According to r²SCAN, a neutral Al vacancy in Pt6PdAl [P4/mmm] (32-atom cell) has an average nearest-neighbor outward relaxation at the defect site of -0.026 angstrom and a maximum atomic displacement in the host lattice of 0.045 angstrom.

At the r²SCAN level, a (1 0 0)-oriented surface of intermetallic PtNi₃Al₄ [I4/mmm, tetragonal] (8.2 Å film) shows a DOS within ~0.2 eV of EF of 0.438 states/eV per atom.

According to r²SCAN, Mg2SeS [Fmm2] has a mean atomic volume of 30.5 Å³/atom.

At the rVV10 level, a Ti-for-Mo substitution (Ti_Mo) (site 1 of 3) in Mo₃VS₃Se₅ [P3m1, trigonal] (1 in 9) shows a substitutional energy of -0.49 eV.